crystal; symmetry; system; theory; remark; result
MoAsI; Pnma; -; r2SCAN+rVV10; -; N(E) within ~0.4 eV of E_F 0.546 states/eV per atom
WMoO4; P2_1/c; on the lattice of WVO4; LAK; -; "N(E) within ~0.4 eV of E_F 0.451 states/eV per atom; spin polarisation near the Fermi level 12.72 %; largest single-site spin moment (m_max) 0.377 μB"
Zr4Fe6AlSb; P-3m1; spins alternating (0001) planes; WC; -; "N(E) within ~0.4 eV of E_F 0.790 states/eV per atom; largest single-site spin moment (m_max) 1.580 μB"
Mg2PBr; P-6m2; -; rev-vdW-DF2; -; N(E) within ~0.4 eV of E_F 0.355 states/eV per atom
PTaC2; P3m1; -; r2SCAN+rVV10; -; N(E) within ~0.4 eV of E_F 0.191 states/eV per atom
PtNiSi2; Pmc21; -; RPBE; doubtful: the average over energy may be far from the value at the Fermi level itself, and can even change the other way; N(E) within ~0.4 eV of E_F 0.291 states/eV per atom
Ir2AgCuAl12; P3m1; -; rSCAN; -; N(E) within ~0.4 eV of E_F 0.284 states/eV per atom
PtCrO2; C2/m; +3.6% uniaxial strain along [001]; LDA; -; "N(E) within ~0.4 eV of E_F 0.275 states/eV per atom; largest single-site spin moment (m_max) 2.333 μB"
IrCu3Al8; C222; +3% biaxial strain in the (010) plane; r2SCAN; -; "N(E) within ~0.4 eV of E_F 0.371 states/eV per atom; mean in-plane normal stress in the tension-positive convention 5.129 GPa"
Ba3SrSi8; Cmmm; -; optB86b-vdW; -; N(E) within ~0.4 eV of E_F 0.514 states/eV per atom
Mg3Cu2O4Cl2; I4/mmm; at 12 GPa; LDA; -; N(E) within ~0.4 eV of E_F 0.142 states/eV per atom
Ti6CN5; P2/m; +3% uniaxial strain along [010], other dimensions held; PBEsol; doubtful: the average over energy may be far from the value at the Fermi level itself, and can even change the other way; N(E) within ~0.4 eV of E_F 0.395 states/eV per atom